{"formula": "β-Si3N4", "case": "O_i-O_i, net spin moment: 0 μB for charge -2, 1 μB for charge -3, metastable defect configuration for charge -2", "xc": "r²SCAN", "remark": "a lower electronic state was found; one charge is never the lowest (negative U); the pair isn't bound at some charges; such values missed their lab check", "Franck–Condon shift dFC in charge state -2, from the geometry of charge state -3 [eV]": 1.75, "dimensionless Huang–Rhys coupling constant S for the defect relaxing in charge state -2 from its charge -3 geometry": 29, "effective phonon energy at charge -2, -2/-3 configuration coordinate [meV]": 56, "effective phonon energy at charge -3, -2/-3 configuration coordinate [meV]": 39}
{"formula": "bixbyite In2O3", "case": "Mn_In center, In site type: 6 × O at mean 2.19 Å, spin polarization 3 μB at q = +1 and 4 μB at q = 0, metastable minimum used for q = +1", "xc": "HISS", "remark": "such values missed their lab check", "Franck–Condon shift dFC in charge state +1, from the geometry of charge state 0 [eV]": 1.25, "dimensionless Huang–Rhys coupling constant S for the defect relaxing in charge state +1 from its charge 0 geometry": 27, "effective phonon energy at charge +1, +1/0 configuration coordinate [meV]": 42, "Franck–Condon shift dFC in charge state 0, from the geometry of charge state +1 [eV]": 1.59, "dimensionless Huang–Rhys coupling constant S for the defect relaxing in charge state 0 from its charge +1 geometry": 41, "effective phonon energy at charge 0, +1/0 configuration coordinate [meV]": 36}
{"formula": "wurtzite ZnO", "sg": "P63mc", "case": "Ga on Zn's site next to a vacancy of O, net spin 0 μB at charge +3 and 1 μB at charge +2, in a metastable form at charge +2", "xc": "HSE06", "remark": "one charge is never the lowest (negative U); the pair isn't bound at some charges; from an extrapolated curve; such values missed their lab check", "Franck–Condon shift dFC in charge state +2, from the geometry of charge state +3 [eV]": 0.93, "dimensionless Huang–Rhys coupling constant S for the defect relaxing in charge state +2 from its charge +3 geometry": 50}
{"formula": "alpha-quartz SiO2", "sg": "P3221", "case": "C_Si-Al_Si, μ_tot(q = 0) = 1 μB, μ_tot(q = -1) = 0 μB", "xc": "r²SCAN", "remark": "such values missed their lab check", "Franck–Condon shift dFC in charge state -1, from the geometry of charge state 0 [eV]": 2.33}
{"formula": "4H-SiC", "sg": "P63mc", "case": "N on C's site next to O on C's site, on the hexagonal site of C and the quasi-cubic site of C, net spin 1 μB at charge 0 and 0 μB at charge -1, in a metastable form at charge 0", "xc": "DD-r2SCAN", "remark": "one charge is never the lowest (negative U); it has rearranged away from the named sites; such values missed their lab check", "Franck–Condon shift dFC in charge state 0, from the geometry of charge state -1 [eV]": 0.65}
{"formula": "cubic CeO2", "case": "Sc_Ce center, μ_tot(q = +2) = 3 μB, μ_tot(q = +1) = 2 μB", "xc": "r²SCAN", "remark": "the same atoms are lower as another defect; from an extrapolated curve; such values missed their lab check", "Franck–Condon shift dFC in charge state +2, from the geometry of charge state +1 [eV]": 0.73, "dimensionless Huang–Rhys coupling constant S for the defect relaxing in charge state +2 from its charge +1 geometry": 23}
{"formula": "2H-AlN", "case": "Au_Al center, μ_tot(q = -1) = 1 μB, μ_tot(q = -2) = 0 μB", "xc": "HSE06", "remark": "such values missed their lab check", "Franck–Condon shift dFC in charge state -1, from the geometry of charge state -2 [eV]": 0.65, "dimensionless Huang–Rhys coupling constant S for the defect relaxing in charge state -1 from its charge -2 geometry": 21, "effective phonon energy at charge -1, -1/-2 configuration coordinate [meV]": 23, "Franck–Condon shift dFC in charge state -2, from the geometry of charge state -1 [eV]": 0.72, "dimensionless Huang–Rhys coupling constant S for the defect relaxing in charge state -2 from its charge -1 geometry": 26, "effective phonon energy at charge -2, -1/-2 configuration coordinate [meV]": 21}
{"formula": "tetragonal GeO2", "case": "Cr_Ge center, μ_tot(q = 0) = 2 μB, μ_tot(q = -1) = 3 μB", "xc": "HISS", "remark": "such values missed their lab check", "Franck–Condon shift dFC in charge state 0, from the geometry of charge state -1 [eV]": 0.95, "dimensionless Huang–Rhys coupling constant S for the defect relaxing in charge state 0 from its charge -1 geometry": 12, "effective phonon energy at charge 0, 0/-1 configuration coordinate [meV]": 78, "Franck–Condon shift dFC in charge state -1, from the geometry of charge state 0 [eV]": 0.97, "dimensionless Huang–Rhys coupling constant S for the defect relaxing in charge state -1 from its charge 0 geometry": 12, "effective phonon energy at charge -1, 0/-1 configuration coordinate [meV]": 78}
{"formula": "monoclinic HfO2", "case": "Ta_Hf-Sn_Hf, μ_tot(q = 0) = 1 μB, μ_tot(q = -1) = 0 μB", "xc": "r²SCAN", "remark": "one charge is never the lowest (negative U); such values missed their lab check", "Franck–Condon shift dFC in charge state 0, from the geometry of charge state -1 [eV]": 1.06, "dimensionless Huang–Rhys coupling constant S for the defect relaxing in charge state 0 from its charge -1 geometry": 33, "effective phonon energy at charge 0, 0/-1 configuration coordinate [meV]": 26, "Franck–Condon shift dFC in charge state -1, from the geometry of charge state 0 [eV]": 1.03, "dimensionless Huang–Rhys coupling constant S for the defect relaxing in charge state -1 from its charge 0 geometry": 22, "effective phonon energy at charge -1, 0/-1 configuration coordinate [meV]": 39}
{"formula": "diamond cubic Si", "case": "N_i-Ge_Si, μ_tot(q = +1) = 0 μB, μ_tot(q = 0) = 1 μB", "xc": "HISS", "remark": "such values missed their lab check", "Franck–Condon shift dFC in charge state +1, from the geometry of charge state 0 [eV]": 0.20, "dimensionless Huang–Rhys coupling constant S for the defect relaxing in charge state +1 from its charge 0 geometry": 9.6, "effective phonon energy at charge +1, +1/0 configuration coordinate [meV]": 21, "Franck–Condon shift dFC in charge state 0, from the geometry of charge state +1 [eV]": 0.11, "dimensionless Huang–Rhys coupling constant S for the defect relaxing in charge state 0 from its charge +1 geometry": 4.6, "effective phonon energy at charge 0, +1/0 configuration coordinate [meV]": 23}
{"formula": "hexagonal La2O3", "sg": "P-3m1", "case": "C_La center, net spin moment: 0 μB for charge -1, 1 μB for charge -2, metastable defect configuration for charge -1", "xc": "DD-r2SCAN", "remark": "it has rearranged away from the named sites; one charge is never the lowest (negative U); the same atoms are lower as another defect; such values missed their lab check", "Franck–Condon shift dFC in charge state -1, from the geometry of charge state -2 [eV]": 1.44, "dimensionless Huang–Rhys coupling constant S for the defect relaxing in charge state -1 from its charge -2 geometry": 43, "effective phonon energy at charge -1, -1/-2 configuration coordinate [meV]": 30, "Franck–Condon shift dFC in charge state -2, from the geometry of charge state -1 [eV]": 1.22, "dimensionless Huang–Rhys coupling constant S for the defect relaxing in charge state -2 from its charge -1 geometry": 34, "effective phonon energy at charge -2, -1/-2 configuration coordinate [meV]": 31}
{"formula": "wurtzite GaN", "sg": "P63mc", "case": "B on Ga's site next to Li on Ga's site, net spin 0 μB at charge 0 and 1 μB at charge -1", "xc": "HSE06", "remark": "the same atoms are lower as another defect; a lower electronic state was found; from an extrapolated curve; such values missed their lab check", "Franck–Condon shift dFC in charge state -1, from the geometry of charge state 0 [eV]": 3.54}
{"formula": "diamond-cubic Ge", "case": "Vac_Ge-B_Ge, μ_tot(q = 0) = 1 μB, μ_tot(q = -1) = 0 μB", "xc": "HISS", "remark": "the spin is unsure; a lower electronic state was found; the pair isn't bound at some charges; such values missed their lab check", "Franck–Condon shift dFC in charge state 0, from the geometry of charge state -1 [eV]": 0.20, "dimensionless Huang–Rhys coupling constant S for the defect relaxing in charge state 0 from its charge -1 geometry": 17, "effective phonon energy at charge 0, 0/-1 configuration coordinate [meV]": 12, "Franck–Condon shift dFC in charge state -1, from the geometry of charge state 0 [eV]": 0.22, "dimensionless Huang–Rhys coupling constant S for the defect relaxing in charge state -1 from its charge 0 geometry": 17, "effective phonon energy at charge -1, 0/-1 configuration coordinate [meV]": 13}
{"formula": "rutile SnO2", "sg": "P42/mnm", "case": "Os on Sn's site, net spin 0 μB at charge +2 and 1 μB at charge +1, in a metastable form at charge +1", "xc": "HISS", "remark": "a lower electronic state was found; such values missed their lab check", "Franck–Condon shift dFC in charge state +2, from the geometry of charge state +1 [eV]": 0.94, "dimensionless Huang–Rhys coupling constant S for the defect relaxing in charge state +2 from its charge +1 geometry": 20, "effective phonon energy at charge +2, +2/+1 configuration coordinate [meV]": 40, "Franck–Condon shift dFC in charge state +1, from the geometry of charge state +2 [eV]": 0.96, "dimensionless Huang–Rhys coupling constant S for the defect relaxing in charge state +1 from its charge +2 geometry": 20, "effective phonon energy at charge +1, +2/+1 configuration coordinate [meV]": 40}
{"formula": "rutile TiO2", "case": "W_Ti center, μ_tot(q = +1) = 1 μB, μ_tot(q = 0) = 2 μB", "xc": "HISS", "remark": "depends on the cell's size; such values missed their lab check", "Franck–Condon shift dFC in charge state +1, from the geometry of charge state 0 [eV]": 1.12, "dimensionless Huang–Rhys coupling constant S for the defect relaxing in charge state +1 from its charge 0 geometry": 17, "effective phonon energy at charge +1, +1/0 configuration coordinate [meV]": 59, "effective phonon energy at charge 0, +1/0 configuration coordinate [meV]": 56}
{"formula": "BN", "sg": "F-43m", "case": "interstitial B, net spin 1 μB at charge 0 and 0 μB at charge -1", "xc": "r²SCAN", "remark": "such values missed their lab check", "Franck–Condon shift dFC in charge state 0, from the geometry of charge state -1 [eV]": 0.50, "dimensionless Huang–Rhys coupling constant S for the defect relaxing in charge state 0 from its charge -1 geometry": 3.6, "effective phonon energy at charge 0, 0/-1 configuration coordinate [meV]": 129, "Franck–Condon shift dFC in charge state -1, from the geometry of charge state 0 [eV]": 0.48, "dimensionless Huang–Rhys coupling constant S for the defect relaxing in charge state -1 from its charge 0 geometry": 3.5, "effective phonon energy at charge -1, 0/-1 configuration coordinate [meV]": 129}
{"formula": "zincblende SiGe", "case": "Vac_Ge-Vac_Ge, atomically ordered alloy, net magnetization 0 μB/cell (q = 0), 1 μB/cell (q = -1)", "xc": "DD-r2SCAN", "remark": "the same atoms are lower as another defect; the spin is unsure; may be a broken-symmetry spin state; such values missed their lab check", "Franck–Condon shift dFC in charge state 0, from the geometry of charge state -1 [eV]": 0.16, "dimensionless Huang–Rhys coupling constant S for the defect relaxing in charge state 0 from its charge -1 geometry": 9.6, "effective phonon energy at charge 0, 0/-1 configuration coordinate [meV]": 17, "Franck–Condon shift dFC in charge state -1, from the geometry of charge state 0 [eV]": 0.21, "dimensionless Huang–Rhys coupling constant S for the defect relaxing in charge state -1 from its charge 0 geometry": 11, "effective phonon energy at charge -1, 0/-1 configuration coordinate [meV]": 19}
{"formula": "Mg1 O1", "sg": "Fm-3m", "case": "Ti_Mg center, μ_tot(q = +1) = 1 μB, μ_tot(q = 0) = 2 μB", "xc": "DD-r2SCAN", "remark": "such values missed their lab check", "Franck–Condon shift dFC in charge state +1, from the geometry of charge state 0 [eV]": 1.39, "dimensionless Huang–Rhys coupling constant S for the defect relaxing in charge state +1 from its charge 0 geometry": 17, "effective phonon energy at charge +1, +1/0 configuration coordinate [meV]": 79, "Franck–Condon shift dFC in charge state 0, from the geometry of charge state +1 [eV]": 1.39, "dimensionless Huang–Rhys coupling constant S for the defect relaxing in charge state 0 from its charge +1 geometry": 17, "effective phonon energy at charge 0, +1/0 configuration coordinate [meV]": 77}
{"formula": "alpha-Al2O3", "sg": "R-3c", "case": "Ga on Al's site next to a vacancy of O, net spin 1 μB at charge -1 and 0 μB at charge -2", "xc": "HISS", "remark": "such values missed their lab check", "Franck–Condon shift dFC in charge state -1, from the geometry of charge state -2 [eV]": 1.59, "dimensionless Huang–Rhys coupling constant S for the defect relaxing in charge state -1 from its charge -2 geometry": 45, "effective phonon energy at charge -1, -1/-2 configuration coordinate [meV]": 29, "Franck–Condon shift dFC in charge state -2, from the geometry of charge state -1 [eV]": 1.59, "dimensionless Huang–Rhys coupling constant S for the defect relaxing in charge state -2 from its charge -1 geometry": 44, "effective phonon energy at charge -2, -1/-2 configuration coordinate [meV]": 30}
{"formula": "monoclinic ZrO2", "sg": "P21/c", "case": "Tc on Zr's site, net spin 3 μB at charge 0 and 2 μB at charge -1", "xc": "HISS", "remark": "such values missed their lab check", "Franck–Condon shift dFC in charge state 0, from the geometry of charge state -1 [eV]": 0.93, "dimensionless Huang–Rhys coupling constant S for the defect relaxing in charge state 0 from its charge -1 geometry": 14, "effective phonon energy at charge 0, 0/-1 configuration coordinate [meV]": 60, "Franck–Condon shift dFC in charge state -1, from the geometry of charge state 0 [eV]": 0.92, "dimensionless Huang–Rhys coupling constant S for the defect relaxing in charge state -1 from its charge 0 geometry": 14, "effective phonon energy at charge -1, 0/-1 configuration coordinate [meV]": 58}
{"formula": "zinc-blende ZnSe", "sg": "F-43m", "case": "vacancy of Zn, net spin 1 μB at charge +1 and 0 μB at charge 0", "xc": "HISS", "remark": "the same atoms are lower as another defect; from an extrapolated curve; such values missed their lab check", "Franck–Condon shift dFC in charge state +1, from the geometry of charge state 0 [eV]": 0.34, "dimensionless Huang–Rhys coupling constant S for the defect relaxing in charge state +1 from its charge 0 geometry": 25}
{"formula": "zinc-blende GaAs", "sg": "F-43m", "case": "O on As's site next to a vacancy of As, net spin 0 μB at charge 0 and 1 μB at charge -1", "xc": "HISS", "remark": "one charge is never the lowest (negative U); the same atoms are lower as another defect; such values missed their lab check", "Franck–Condon shift dFC in charge state 0, from the geometry of charge state -1 [eV]": 0.41, "dimensionless Huang–Rhys coupling constant S for the defect relaxing in charge state 0 from its charge -1 geometry": 31, "effective phonon energy at charge 0, 0/-1 configuration coordinate [meV]": 13, "Franck–Condon shift dFC in charge state -1, from the geometry of charge state 0 [eV]": 0.39, "dimensionless Huang–Rhys coupling constant S for the defect relaxing in charge state -1 from its charge 0 geometry": 27, "effective phonon energy at charge -1, 0/-1 configuration coordinate [meV]": 14}
{"formula": "Ga1 In1 O4 Zn1", "sg": "P2/m", "case": "Zn_Ga-W_In, cations ordered, In site, first shell of 6 O with mean distance 2.19 Å, m_tot = 1 μB at q = +1 and 2 μB at q = 0, metastable (not lowest-energy) state at q = +1", "xc": "r²SCAN", "remark": "one charge would lose its carrier to a band; from an extrapolated curve; such values missed their lab check", "Franck–Condon shift dFC in charge state 0, from the geometry of charge state +1 [eV]": 0.73, "dimensionless Huang–Rhys coupling constant S for the defect relaxing in charge state 0 from its charge +1 geometry": 16}
{"formula": "sphalerite ZnTe", "case": "Sb_Zn center, μ_tot(q = +2) = 1 μB, μ_tot(q = +1) = 0 μB", "xc": "DD-r2SCAN", "remark": "such values missed their lab check", "Franck–Condon shift dFC in charge state +2, from the geometry of charge state +1 [eV]": 0.17, "dimensionless Huang–Rhys coupling constant S for the defect relaxing in charge state +2 from its charge +1 geometry": 11, "effective phonon energy at charge +2, +2/+1 configuration coordinate [meV]": 14, "Franck–Condon shift dFC in charge state +1, from the geometry of charge state +2 [eV]": 0.20, "dimensionless Huang–Rhys coupling constant S for the defect relaxing in charge state +1 from its charge +2 geometry": 12, "effective phonon energy at charge +1, +2/+1 configuration coordinate [meV]": 15}